Calculated properties

Crystal; System; Method; Remark; Equilibrium trap charge state with E_F at E_v of a-InGa₃Zn₂O₈ [e]; Stable charge state with the Fermi level at the conduction band minimum of a-InGa₃Zn₂O₈ [e]
O vacancy next to 2 substitutional N on 2 neighboring O sites, near the interface of amorphous Al₂O₃ on amorphous InGa₃Zn₂O₈; 0.7 Å into the amorphous Al2O3 from interface 1; HSE06 hybrid DFT; "one site in one model; shallow levels aren't counted; includes a wider rearrangement of the stack"; 4; 0.00
W_Ga near the a-HfO₂/a-InGa₃Zn₂O₈ interface; 4.0 Å into the amorphous InGa3Zn2O8 from interface 1; TASK; "one site in one model; shallow levels aren't counted; includes a wider rearrangement of the stack"; 3; 2